orthorhombic F$_{8}$GaHgNa$_{2}$ in Cmmm
functional: DFT (r2SCAN)
fluorine 2p occupation number per atom: 5.6
F 2p-band center vs. VBM (occupied states): -1.73 eV

monoclinic MgO$_{8}$Ru$_{2}$Tl in C2/m
functional: DFT (r2SCAN)
thallium 6s occupation number per atom: 1.9
Tl 6s-band center vs. E$_{F}$ (occupied states): -3.71 eV
thallium 6p occupation number per atom: 0.4
Tl 6p-band center vs. E$_{F}$ (occupied states): -4.66 eV
ruthenium 4d occupation number per atom: 5.3
Ru 4d-band center vs. E$_{F}$ (occupied states): -6.43 eV

orthorhombic BaO$_{4}$Tb$_{2}$ in Pnma
functional: DFT (r2SCAN)
barium 5p occupation number per atom: 5.9
Ba 5p-band center vs. VBM (occupied states): -10.68 eV
terbium 5d occupation number per atom: 1.3
Tb 5d-band center vs. VBM (occupied states): -1.89 eV
oxygen 2p occupation number per atom: 5.0
O 2p-band center vs. VBM (occupied states): -1.29 eV

monoclinic C$_{5}$Rh$_{3}$Sr$_{4}$ in C2/m
functional: DFT (r2SCAN)
rhodium 4d occupation number per atom: 8.3
Rh 4d-band center vs. E$_{F}$ (occupied states): -2.30 eV
carbon 2p occupation number per atom: 3.3
C 2p-band center vs. E$_{F}$ (occupied states): -4.53 eV

tetragonal CuNaO$_{2}$Rb$_{4}$Se in P4/mmm
functional: r²SCAN+rVV10
rubidium 4p occupation number per atom: 6.0
Rb 4p-band center vs. VBM (occupied states): -11.43 eV
copper 3d occupation number per atom: 9.5
Cu 3d-band center vs. VBM (occupied states): -1.88 eV
oxygen 2p occupation number per atom: 5.3
O 2p-band center vs. VBM (occupied states): -2.21 eV

orthorhombic Ge$_{4}$LuZr in Amm2
functional: DFT (r2SCAN)
germanium 4s occupation number per atom: 1.4
Ge 4s-band center vs. E$_{F}$ (occupied states): -8.59 eV
germanium 4p occupation number per atom: 2.7
Ge 4p-band center vs. E$_{F}$ (occupied states): -3.20 eV

cubic GaRh$_{2}$Y in Fm$\bar{3}$m
functional: DFT (r2SCAN)
yttrium 4d occupation number per atom: 2.1
Y 4d-band center vs. E$_{F}$ (occupied states): -3.25 eV
rhodium 4d occupation number per atom: 8.4
Rh 4d-band center vs. E$_{F}$ (occupied states): -2.77 eV
gallium 4s occupation number per atom: 1.1
Ga 4s-band center vs. E$_{F}$ (occupied states): -7.11 eV

rhombohedral HfLaPd$_{2}$ in R$\bar{3}$m
functional: DFT (r2SCAN)
lanthanum 5d occupation number per atom: 2.1
La 5d-band center vs. E$_{F}$ (occupied states): -2.00 eV
lanthanum 4f occupation number per atom: 0.1
La 4f-band center vs. E$_{F}$ (occupied states): -1.88 eV
hafnium 5d occupation number per atom: 2.7
Hf 5d-band center vs. E$_{F}$ (occupied states): -2.26 eV